Computed values

We ran r2SCAN+U+rVV10 on Cl$_4$CoNaTl [P2$_1$/m, no. 11] and found that its magnetization M is 0.00 μB per atom. We ran r²SCAN on Ca3Co2Cu2P4 [P-3m1] and found that its magnetization M is 0.00 μB per atom. We ran r²SCAN on Ca$_2$F$_8$HgNa [Pmmm, no. 47] and found that its magnetization M is 0.00 μB per atom. We ran r²SCAN on Y2MgTiN [P4/mmm] and found that its magnetization M is 0.00 μB per atom. When F$_6$FeK$_2$Tl [P2$_1$/c, no. 14] is calculated with r2SCAN+U, the magnetization M is 0.00 μB per atom. We ran r²SCAN on O$_6$PuSeTl [P1, no. 1] and found that its magnetization M is 0.11 μB per atom. We ran r²SCAN on GeMn$_5$V$_6$ [Immm, no. 71] and found that its magnetization M is 0.04 μB per atom. We ran r2SCAN+U on F$_{18}$Mn$_7$ [P-1, no. 2] and found that its magnetization M is 1.24 μB per atom. We ran r²SCAN on CaO$_3$Rh [P2$_1$/m, no. 11] and found that its magnetization M is 0.20 μB per atom. We ran r2SCAN+rVV10 on AgGdI$_6$Tl$_2$ [P-3, no. 147] and found that its magnetization M is 0.70 μB per atom. We ran r²SCAN on Mn6CoIr [Amm2] and found that its magnetization M is 1.08 μB per atom. When GaHfRh$_2$ [Fm-3m, no. 225] is calculated with r²SCAN, the magnetization M is 0.10 μB per atom. When C$_{13}$H$_9$Fe$_2$NO$_6$S [P-1, no. 2] is calculated with r2SCAN+rVV10, the magnetization M is 0.00 μB per atom. We ran r²SCAN on Ni$_2$Zn [P-3m1, no. 164] and found that its magnetization M is 0.05 μB per atom. We ran r²SCAN on CuSbTi [I4/mmm, no. 139] and found that its magnetization M is 0.00 μB per atom. We ran r2SCAN+U on nickelous sulfate [Pmn2$_1$, no. 31] and found that its magnetization M is 0.00 μB per atom.